Computed values

Formula & Theory & Remark & Result \\
\hline
amorphous In52Ga39Al9 oxide & r2SCAN & a learned potential made the glass & static dielectric constant 14.0 \\
a-Co$_{60}$B$_{20}$P$_{10}$Ti$_{10}$ & r2SCAN & a learned potential made the glass & density 7.404 g/cm³; mean coordination 11.8; mean bond length 2.426 Å; formation energy -0.215 eV/atom \\
glassy 75.8HfO$_2$–24.2Ta$_2$O$_5$ (mol%) & r2SCAN & a learned potential made the glass & static dielectric constant 18.5 \\
glassy 70.5ZnO–25.9SnO$_2$–3.6In$_2$O$_3$ (mol%) & r²SCAN with HSE06's shift & a learned potential made the glass & refractive index at 633 nm 2.083 \\